Computed values

Al₂Ca₃N₄(100) surface (C2/c), top layer half a plane of Ca, then CaN, from the bulk band edges by hybrid DFT (HSE06) → IP 2.46 eV
Nb₃TaLi₄O₁₂(101̄0) surface (R3), top layer 4 O, then Li₄TaNb₃O₄, from the bulk band edges by hybrid DFT (HSE06) → IP 9.11 eV
Al₄BaO₇(100) surface (Pnma), top layer 2 O, then BaAl₂O, from the bulk band edges by hybrid DFT (HSE06) → IP 9.35 eV
Bi2OS2 (Cmc21), (010) surface, ending in S over Bi, from the bulk band edges by hybrid DFT (HSE06) → IP 5.12 eV